Computed values

With r²SCAN, we obtain for monoclinic Au2 Ni4 Sn7 (space group C2/m) a permittivity at 633 nm (ε1) of -2.8 and a permittivity at 633 nm (ε2) of 25.
With r²SCAN, we obtain for Ti3VC2Sb2 (space group P3m1) a permittivity at 633 nm (ε1) of -3.9 and a permittivity at 633 nm (ε2) of 18.
Calculations on orthorhombic Ge3 Sr3 Zn2 (space group Cmcm) with r²SCAN yield a permittivity at 633 nm (ε1) of 12 and a permittivity at 633 nm (ε2) of 24.
Calculations on Na2CoTe2F (space group P-3m1) with r²SCAN yield a permittivity at 633 nm (ε1) of 2.9 and a permittivity at 633 nm (ε2) of 13.
With r²SCAN, we obtain for YbNiGa (space group Pnma) a permittivity at 633 nm (ε1) of -4.1 and a permittivity at 633 nm (ε2) of 17.
Calculations on tetragonal Cu2 Hf2 Sn1 (space group P4/mbm) with r²SCAN yield a permittivity at 633 nm (ε1) of 1.6 and a permittivity at 633 nm (ε2) of 21.
Calculations on orthorhombic Au2 Ca8 Rh3 (space group Cmmm) with r²SCAN yield a permittivity at 633 nm (ε1) of -8.0 and a permittivity at 633 nm (ε2) of 13.
With r²SCAN, we obtain for tetragonal Ca1 Cd2 Cu9 (space group P4/mbm) a permittivity at 633 nm (ε1) of -14 and a permittivity at 633 nm (ε2) of 8.4.